Simulation summary

Ca4H5N (Immm) / HSE / calculated direct band gap: 2.49 eV / calculated Eg^SOC: 2.44 eV
In2Ir12Si7 (P-6) / r²SCAN / density of states at the Fermi level with spin-orbit coupling: 0.34 per eV per atom
AuPu2Tc (P4/mmm) / r²SCAN / optical reflectivity R at 450 nm: 60 % / optical reflectivity R at 550 nm: 59 % / optical reflectivity R at 633 nm: 60 % / optical reflectivity R at 650 nm: 60 %
Ga4Ru2Y3 (C2/m) / r²SCAN / 44 component of the elastic stiffness tensor in Voigt notation: 49.2 GPa / 55 component of the elastic stiffness tensor in Voigt notation: 39.4 GPa / 66 component of the elastic stiffness tensor in Voigt notation: 57.1 GPa / 15 component of the elastic stiffness tensor in Voigt notation: 7.9 GPa / 25 component of the elastic stiffness tensor in Voigt notation: -9.4 GPa / 35 component of the elastic stiffness tensor in Voigt notation: -16.3 GPa
AgAlMg4 (I422) / r²SCAN / L* value: 92 / redness (a*): 0.00 / b* coordinate in CIELAB colour space: 1 / chroma C*: 1
AlNbTi4 (Cmcm) / r²SCAN / 3d-projected local density of states at the Fermi level per eV per titanium atom: 0.40 / 4d-projected local density of states at the Fermi level per eV per niobium atom: 0.34 / 3p-projected local density of states at the Fermi level per eV per aluminum atom: 0.17
CaMn6SiO12 (I41/acd) / r2SCAN+U / magnetic polarization J: 1.31 T
CuLa2Zr (Cmmm) / r²SCAN / magnetic moment per atom: 0.00 μB per atom